DFT results

Q: What does transition-state theory on r²SCAN+rVV10 give for the reaction Ge-S + HBr → Ge-Br + H-S of one molecule with one Ge-S bond in amorphous GeS2 (at one 2.27 Å bond picked as typical, with the attacked Ge bonded to 4 S, and the leaving S to 2 Ge at an angle of 82° to the bond) (remark: not checked against measurements; a learned potential made the glass; rough, as the saddle's unstable mode wasn't resolved; no tunnelling or back reaction)?
A: The base-10 logarithm of the ZPE-inclusive rate prefactor in s⁻¹ at 25 °C is 11.9, the log10 of the first-order rate constant in s⁻¹ at 400 °C for a molecule adjacent to the bond is 4.2, the log10 of the number of reactions per bond per second at 400 °C when equilibrated with the gas at 1 bar is -0.8, the base-10 logarithm of the ZPE-inclusive rate prefactor in s⁻¹ at 400 °C is 12.3, the log10 of the first-order rate constant in s⁻¹ at 900 °C for a molecule adjacent to the bond is 7.7 and the log10 of the number of reactions per bond per second at 900 °C when equilibrated with the gas at 1 bar is 1.9.